Simulation summary

Crystal  Symmetry  Case  Theory  Remark  Result
ordered Hg0.25Zn0.75Te  #25  neutral F interstitial defect (F_i), 32-atom cell, from the pure elements  HSE  doubtful: it includes the strain energy of another functional's geometry  defect formation energy -1.3 eV
Pd2AgSn  Fm-3m  Ni substituting for Pd, 12.5% Ni  MS-PBEl  -  density of states within about 0.4 eV of the Fermi energy 0.420 states/eV per atom
CdCu2GeSe3Te  #8  P substituting for Te (P_Te), 1 in 4  r²SCAN  -  a 8.259 angstrom; length of lattice vector b 8.210 angstrom; c-axis lattice parameter 6.962 angstrom; average distance from the dopant site to its 4 nearest neighbors 2.317 angstrom; relative change in volume per atom -2.298 %
Cu4TeSe5  Pmmn  As substituting for Se (next to 4 Cu), 1 in 20  WC  -  density of states within about 0.4 eV of the Fermi energy 0.564 states/eV per atom
ZrRu2Sn  P4/mmm  neutral Sn vacancy, 32-atom cell  r²SCAN  -  avg. 1NN radial relaxation around the defect (+ outward, − inward) 0.030 angstrom; maximum host-atom displacement Δr_max 0.107 angstrom
intermetallic CoCu2Al2  #107  -  MACE-MPA-0 (machine-learned potential)  -  bulk modulus B_0 146 GPa
TiTaCN  R3m  -  BEEF-vdW  -  density of states within about 0.2 eV of the Fermi energy 0.346 states/eV per atom; Fermi velocity averaged over the Fermi surface 6.411 10⁵ m/s
intermetallic Cs2LiBi  #63  -  GW (G0W0@r2SCAN)  -  theoretical max. energy gap near E_F 1.203 eV; theoretical energy separation between the highest filled and lowest empty states 1.203 eV
vacancy-ordered double perovskite Cl6K2Ti(111)  #225  11.2 Å film  HSE  -  theoretical energy gap 3.6 eV
Hf2GaC  R-3m  (11-20) surface, 8.1 Å film  GGA-PBEsol  -  surface formation energy 2.6 J/m²
intermetallic TiNi2ZnAl4  #139  vanadium substituting for Ti, 1 in 4  DFT-LDA  -  density of states within about 0.4 eV of the Fermi energy 0.401 states/eV per atom
barium rhodium germanide (BaRh3Ge2)  #191  Sr substituting for Ba (Sr_Ba), 1 in 6  optB86b-vdW  doubtful: it includes the strain energy of another functional's geometry  substitutional energy -0.1 eV
ordered In0.5Ga0.5N  #9  neutral missing Ga atom (v_Ga) (site 2 of 2), 32-atom cell  N12  -  total magnetic moment per cell 3.001 μ_B; maximum spin magnetic moment on a single atom 0.563 μ_B
Cd2Hg2STe3(010)  #8  11.2 Å film  Stillinger-Weber (force field)  -  surface formation energy 0.5 J/m²
intermetallic Ta2Nb(10-10)  #164  8.0 Å film  r²SCAN  -  workfunction 3.9 eV
tin germanide (SnGe11)  #25  neutral Li interstitial defect (Li_i), 24-atom cell, Ge-rich  r²SCAN  doubtful  defect formation energy 0.2 eV